Calculated properties

| Crystal | Space group | System | Functional | Remark | Result |
|---|---|---|---|---|---|
| BeZnSi2P4 | I-4, no. 82 | Se interstitial | the study of a defect in HSE06 (with r²SCAN's lattice and size correction) | - | depth of the defect donor level from the conduction band edge (HSE06 hybrid functional) 1.49 eV; ionisation energy of the defect's deepest level with respect to the nearer band edge (HSE06) 0.47 eV |
| ordered In0.5Ga0.5N | I-42d, no. 122 | As on the Ga site | a hydrogen-like model (on r²SCAN's band mass) | a hydrogen-like estimate | depth of the defect donor level from the conduction band edge (HSE06 hybrid functional) 0.01 eV; ionisation energy of the defect's deepest level with respect to the nearer band edge (HSE06) 0.04 eV |
| C2N2 (oxalonitrile) | Pbca, no. 61 | P on the C site | the study of a defect in HSE06 (with r²SCAN+rVV10's lattice and size correction) | - | depth of the defect donor level from the conduction band edge (HSE06 hybrid functional) 3.18 eV; defect acceptor charge transition level (CTL) relative to EV from the HSE06 hybrid functional 4.99 eV; ionisation energy of the defect's deepest level with respect to the nearer band edge (HSE06) 2.91 eV |
| BaGa4O7 (barium gallium oxide) | C2/c, no. 15 | Cr on the Ga site | the study of a defect in HSE06 (with r²SCAN's lattice and size correction) | - | depth of the defect donor level from the conduction band edge (HSE06 hybrid functional) 1.74 eV; defect acceptor charge transition level (CTL) relative to EV from the HSE06 hybrid functional 4.20 eV; ionisation energy of the defect's deepest level with respect to the nearer band edge (HSE06) 1.74 eV |
| Cd3Te2Se | Cc | V on Cd's site | the study of a defect in HSE06 (with r²SCAN+rVV10's lattice and size correction) | - | depth of the defect donor level from the conduction band edge (HSE06 hybrid functional) 0.76 eV; ionisation energy of the defect's deepest level with respect to the nearer band edge (HSE06) 0.70 eV |
| tetradymite (Bi14Te13S8) | R-3 | Os on Bi's site | the study of a defect in HSE06 (with r²SCAN+rVV10's lattice and size correction) | - | depth of the defect donor level from the conduction band edge (HSE06 hybrid functional) 0.50 eV; defect acceptor charge transition level (CTL) relative to EV from the HSE06 hybrid functional 0.78 eV; ionisation energy of the defect's deepest level with respect to the nearer band edge (HSE06) 0.33 eV |
| rock-salt strontium monoxide | Fm-3m, no. 225 | Lu on the Sr site | a hydrogen-like model (on r²SCAN's band mass) | a hydrogen-like estimate | depth of the defect donor level from the conduction band edge (HSE06 hybrid functional) 0.02 eV; ionisation energy of the defect's deepest level with respect to the nearer band edge (HSE06) 0.02 eV |
| InF (indium(I) fluoride) | Pbcm, no. 57 | Br interstitial | the study of a defect in HSE06 (in r²SCAN+rVV10's lattice) | - | depth of the defect donor level from the conduction band edge (HSE06 hybrid functional) 0.23 eV; defect acceptor charge transition level (CTL) relative to EV from the HSE06 hybrid functional 0.66 eV; ionisation energy of the defect's deepest level with respect to the nearer band edge (HSE06) 0.23 eV |